Computed values

PbFCl-type CaHCl | the Bethe-Salpeter equation (on r2SCAN's bands) | total oscillator strength of the first bright exciton: 0.96 per nm³ | height of the lowest singlet exciton above the lowest triplet: 399.2 meV | binding energy of the lowest singlet exciton by the Bethe-Salpeter equation: 0.533 eV | height of the first bright exciton above the lowest singlet: 0.000 meV
BeP2O4F4 (space group C2/c, no. 15) | the Bethe-Salpeter equation (on r2SCAN's bands) | total oscillator strength of the first bright exciton: 0.16 per nm³ | height of the lowest singlet exciton above the lowest triplet: 368.9 meV | best-polarised oscillator strength of the first bright exciton: 0.5 per nm³ | binding energy of the lowest singlet exciton by the Bethe-Salpeter equation: 1.969 eV | height of the first bright exciton above the lowest singlet: 10 meV | separation of the lowest singlet from the first that isn't dark: 10 meV
K2AgVSe4 (potassium silver vanadium selenide) (space group Fddd, no. 70) | the Bethe-Salpeter equation (on r2SCAN's bands) | total oscillator strength of the first bright exciton: 0.13 per nm³ | height of the lowest singlet exciton above the lowest triplet: 120.0 meV | best-polarised oscillator strength of the first bright exciton: 0.4 per nm³ | binding energy of the lowest singlet exciton by the Bethe-Salpeter equation: 0.619 eV | height of the first bright exciton above the lowest singlet: 210 meV
portlandite Ca(OH)2 | the Bethe-Salpeter equation (on r2SCAN's bands) | total oscillator strength of the first bright exciton: 5.45 per nm³ | height of the lowest singlet exciton above the lowest triplet: 193.7 meV | best-polarised oscillator strength of the first bright exciton: 8.2 per nm³ | binding energy of the lowest singlet exciton by the Bethe-Salpeter equation: 0.941 eV | height of the first bright exciton above the lowest singlet: 0.000 meV
Tl3(SO4)F (space group P-43m, no. 215) | the Bethe-Salpeter equation (on r2SCAN's bands) | total oscillator strength of the first bright exciton: 6.59 per nm³ | best-polarised oscillator strength of the first bright exciton: 6.6 per nm³ | binding energy of the lowest singlet exciton by the Bethe-Salpeter equation: 0.509 eV | height of the first bright exciton above the lowest singlet: 99 meV
vacancy-ordered double perovskite Cs2ZrBr6 (space group Fm-3m, no. 225) | the Bethe-Salpeter equation (on r2SCAN's bands) | total oscillator strength of the first bright exciton: 1.44 per nm³ | height of the lowest singlet exciton above the lowest triplet: 179.1 meV | best-polarised oscillator strength of the first bright exciton: 1.4 per nm³ | binding energy of the lowest singlet exciton by the Bethe-Salpeter equation: 1.415 eV | separation of the first bright exciton from the lowest singlet: 337 meV
BaAl4O7 (barium aluminum oxide) (space group Pnma, no. 62) | the Bethe-Salpeter equation (on r2SCAN's bands) | total oscillator strength of the first bright exciton: 0.15 per nm³ | height of the lowest singlet exciton above the lowest triplet: 119.9 meV | best-polarised oscillator strength of the first bright exciton: 0.5 per nm³ | binding energy of the lowest singlet exciton by the Bethe-Salpeter equation: 0.724 eV | height of the first bright exciton above the lowest singlet: 212 meV | separation of the lowest singlet from the first that isn't dark: 112 meV
CsInH4 (cesium indium hydride) (space group I41/amd, no. 141) | the Bethe-Salpeter equation (on r2SCAN's bands) | total oscillator strength of the first bright exciton: 2.57 per nm³ | height of the lowest singlet exciton above the lowest triplet: 357.9 meV | binding energy of the lowest singlet exciton by the Bethe-Salpeter equation: 0.843 eV | height of the first bright exciton above the lowest singlet: 226 meV